Computed values

At the binary-encounter-Bethe (BEB) theory on Hartree-Fock orbitals with an ωB97M-V threshold level, gaseous B(OiPr)3 (name: triisopropoxyborane) (remark: not checked against measurements) shows a total electron ionization cross section at 70 eV of 28.9 Å², a total electron ionization cross section at 100 eV of 28.8 Å², a total electron ionization cross section at 200 eV of 23.5 Å², a total electron ionization cross section at 500 eV of 14.0 Å² and a total electron ionization cross section at 1000 eV of 8.56 Å². At the binary-encounter-Bethe (BEB) theory on Hartree-Fock orbitals with an ωB97M-V threshold level, gaseous Si(OH)3 (name: trihydroxosilicon) (remark: not checked against measurements) shows a total electron ionization cross section at 70 eV of 7.64 Å², a total electron ionization cross section at 100 eV of 7.76 Å², a total electron ionization cross section at 200 eV of 6.57 Å², a total electron ionization cross section at 500 eV of 4.06 Å² and a total electron ionization cross section at 1000 eV of 2.51 Å².